{"formula": "La3Ag3In", "sg": "C2/m", "xc": "r2SCAN", "5s-projected electron count per In site in the occupied bands": 1.3, "centroid of the occupied In 5s PDOS (EF = 0) [eV]": -5.63, "5p-projected electron count per In site in the occupied bands": 2.4, "centroid of the occupied In 5p PDOS (EF = 0) [eV]": -1.84}
{"formula": "Al(NH3)2Br3", "sg": "C2/m", "xc": "r²SCAN+rVV10", "4p-projected electron count per Br site in the occupied bands": 5.5, "occupied Br 4p band center relative to the valence band maximum [eV]": -1.43}
{"formula": "barium triselenide", "sg": "Pc", "xc": "r²SCAN+rVV10", "5p-projected electron count per Ba site in the occupied bands": 6.0, "occupied Ba 5p band center relative to the valence band maximum [eV]": -12.82, "4p-projected electron count per Se site in the occupied bands": 4.6, "occupied Se 4p band center relative to the valence band maximum [eV]": -2.74}
{"formula": "La6PdAg", "sg": "I4/mmm", "xc": "r2SCAN", "4d-projected electron count per Ag site in the occupied bands": 9.7, "centroid of the occupied Ag 4d PDOS (EF = 0) [eV]": -5.27}
{"formula": "Rb2CuMnS4", "sg": "Fddd", "xc": "r²SCAN+rVV10", "3p-projected electron count per S site in the occupied bands": 4.8, "occupied S 3p band center relative to the valence band maximum [eV]": -2.98}
{"formula": "Y3GaTe2", "sg": "Immm", "xc": "r²SCAN+rVV10", "4d-projected electron count per Y site in the occupied bands": 2.0, "centroid of the occupied Y 4d PDOS (EF = 0) [eV]": -2.60, "4s-projected electron count per Ga site in the occupied bands": 1.2, "centroid of the occupied Ga 4s PDOS (EF = 0) [eV]": -5.93, "4p-projected electron count per Ga site in the occupied bands": 2.6, "centroid of the occupied Ga 4p PDOS (EF = 0) [eV]": -1.08}
{"formula": "K4LaNp3O12", "sg": "C2/m", "xc": "r²SCAN+U", "6d-projected electron count per Np site in the occupied bands": 1.6, "occupied Np 6d band center relative to the valence band maximum [eV]": -3.78, "5f-projected electron count per Np site in the occupied bands": 3.6, "occupied Np 5f band center relative to the valence band maximum [eV]": -1.99, "2p-projected electron count per O site in the occupied bands": 4.6, "occupied O 2p band center relative to the valence band maximum [eV]": -2.78}
{"formula": "Zr4InGe", "sg": "P4/mcc", "xc": "r2SCAN", "4s-projected electron count per Ge site in the occupied bands": 1.3, "centroid of the occupied Ge 4s PDOS (EF = 0) [eV]": -8.80, "4p-projected electron count per Ge site in the occupied bands": 3.0, "centroid of the occupied Ge 4p PDOS (EF = 0) [eV]": -2.79}
{"formula": "Ba2Pd4Bi3Sb", "sg": "P-4m2", "xc": "r²SCAN+rVV10", "6p-projected electron count per Bi site in the occupied bands": 3.7, "centroid of the occupied Bi 6p PDOS (EF = 0) [eV]": -2.89, "5s-projected electron count per Sb site in the occupied bands": 1.7, "centroid of the occupied Sb 5s PDOS (EF = 0) [eV]": -9.42, "5p-projected electron count per Sb site in the occupied bands": 3.7, "centroid of the occupied Sb 5p PDOS (EF = 0) [eV]": -3.06}
{"formula": "Nb2Si2O8(SO4)", "sg": "Cc", "xc": "r2SCAN", "2p-projected electron count per O site in the occupied bands": 4.9, "occupied O 2p band center relative to the valence band maximum [eV]": -2.84}
{"formula": "Ba5Rh2Zn5", "sg": "C2/m", "xc": "r2SCAN", "5p-projected electron count per Ba site in the occupied bands": 6.0, "centroid of the occupied Ba 5p PDOS (EF = 0) [eV]": -14.02, "4d-projected electron count per Rh site in the occupied bands": 9.0, "centroid of the occupied Rh 4d PDOS (EF = 0) [eV]": -1.84, "3d-projected electron count per Zn site in the occupied bands": 10, "centroid of the occupied Zn 3d PDOS (EF = 0) [eV]": -7.31}
{"formula": "Y2Pd4Ga3Sn", "sg": "P-4m2", "xc": "r2SCAN", "4p-projected electron count per Ga site in the occupied bands": 2.3, "centroid of the occupied Ga 4p PDOS (EF = 0) [eV]": -2.99, "5s-projected electron count per Sn site in the occupied bands": 1.2, "centroid of the occupied Sn 5s PDOS (EF = 0) [eV]": -7.99, "5p-projected electron count per Sn site in the occupied bands": 2.7, "centroid of the occupied Sn 5p PDOS (EF = 0) [eV]": -3.49}
{"formula": "Mg2In3Ga4", "sg": "C2/c", "xc": "r2SCAN", "5s-projected electron count per In site in the occupied bands": 1.2, "centroid of the occupied In 5s PDOS (EF = 0) [eV]": -5.21, "5p-projected electron count per In site in the occupied bands": 2.1, "centroid of the occupied In 5p PDOS (EF = 0) [eV]": -3.68, "4s-projected electron count per Ga site in the occupied bands": 1.3, "centroid of the occupied Ga 4s PDOS (EF = 0) [eV]": -5.72}
{"formula": "Y6SnAs2S3", "sg": "C2/m", "xc": "r2SCAN", "4d-projected electron count per Y site in the occupied bands": 2.0, "5s-projected electron count per Sn site in the occupied bands": 1.3, "centroid of the occupied Sn 5s PDOS (EF = 0) [eV]": -7.54, "5p-projected electron count per Sn site in the occupied bands": 3.2, "centroid of the occupied Sn 5p PDOS (EF = 0) [eV]": -1.82, "4s-projected electron count per As site in the occupied bands": 1.5}
{"formula": "Y2VCoSi2C", "sg": "Cm", "xc": "r2SCAN", "4d-projected electron count per Y site in the occupied bands": 2.1, "3d-projected electron count per V site in the occupied bands": 4.0, "centroid of the occupied V 3d PDOS (EF = 0) [eV]": -2.03, "3d-projected electron count per Co site in the occupied bands": 7.9, "centroid of the occupied Co 3d PDOS (EF = 0) [eV]": -2.05, "3p-projected electron count per Si site in the occupied bands": 3.1}
{"formula": "V6CN2", "sg": "P42/mnm", "xc": "r2SCAN", "3d-projected electron count per V site in the occupied bands": 3.8, "centroid of the occupied V 3d PDOS (EF = 0) [eV]": -2.36, "2p-projected electron count per C site in the occupied bands": 3.4, "centroid of the occupied C 2p PDOS (EF = 0) [eV]": -4.72, "2p-projected electron count per N site in the occupied bands": 4.1, "centroid of the occupied N 2p PDOS (EF = 0) [eV]": -6.48}
{"formula": "C32H22F2N6NiS4", "sg": "P-1", "xc": "r²SCAN+rVV10", "3d-projected electron count per Ni site in the occupied bands": 8.8, "occupied Ni 3d band center relative to the valence band maximum [eV]": -1.00, "2p-projected electron count per C site in the occupied bands": 2.6, "occupied C 2p band center relative to the valence band maximum [eV]": -6.18, "2p-projected electron count per N site in the occupied bands": 3.2, "occupied N 2p band center relative to the valence band maximum [eV]": -5.04}
{"formula": "NdZnIn", "sg": "P63/mmc", "xc": "r2SCAN", "5p-projected electron count per In site in the occupied bands": 2.8, "centroid of the occupied In 5p PDOS (EF = 0) [eV]": -1.76}
{"formula": "K4In2S5", "sg": "P-1", "xc": "r²SCAN+rVV10", "3p-projected electron count per K site in the occupied bands": 6.0, "occupied K 3p band center relative to the valence band maximum [eV]": -12.99, "5s-projected electron count per In site in the occupied bands": 0.9, "occupied In 5s band center relative to the valence band maximum [eV]": -5.82, "5p-projected electron count per In site in the occupied bands": 1.6, "3p-projected electron count per S site in the occupied bands": 5.0}
{"formula": "Ti5In2Sb", "sg": "I4/mmm", "xc": "r2SCAN", "3d-projected electron count per Ti site in the occupied bands": 3.0, "centroid of the occupied Ti 3d PDOS (EF = 0) [eV]": -1.18, "5s-projected electron count per In site in the occupied bands": 1.1, "centroid of the occupied In 5s PDOS (EF = 0) [eV]": -6.19, "5p-projected electron count per In site in the occupied bands": 2.5, "centroid of the occupied In 5p PDOS (EF = 0) [eV]": -3.02}
{"formula": "PrAuSn", "sg": "P63mc", "xc": "r2SCAN", "5d-projected electron count per Pr site in the occupied bands": 2.2, "centroid of the occupied Pr 5d PDOS (EF = 0) [eV]": -2.87, "5d-projected electron count per Au site in the occupied bands": 9.6, "centroid of the occupied Au 5d PDOS (EF = 0) [eV]": -5.28, "5s-projected electron count per Sn site in the occupied bands": 1.4, "centroid of the occupied Sn 5s PDOS (EF = 0) [eV]": -7.99}
{"formula": "C2H8AsNO6", "sg": "P21/c", "xc": "r²SCAN+rVV10", "2p-projected electron count per C site in the occupied bands": 2.3, "occupied C 2p band center relative to the valence band maximum [eV]": -5.07, "1s-projected electron count per H site in the occupied bands": 0.5, "occupied H 1s band center relative to the valence band maximum [eV]": -6.03, "4s-projected electron count per As site in the occupied bands": 0.6, "occupied As 4s band center relative to the valence band maximum [eV]": -8.86}
{"formula": "Li4CaAs2", "sg": "R-3m", "xc": "r2SCAN", "4s-projected electron count per As site in the occupied bands": 1.7, "occupied As 4s band center relative to the valence band maximum [eV]": -9.78, "4p-projected electron count per As site in the occupied bands": 5.0, "occupied As 4p band center relative to the valence band maximum [eV]": -1.66}
{"formula": "Hf2Ni3AgAl2", "sg": "P3m1", "xc": "r2SCAN", "3p-projected electron count per Al site in the occupied bands": 2.6, "centroid of the occupied Al 3p PDOS (EF = 0) [eV]": -3.13}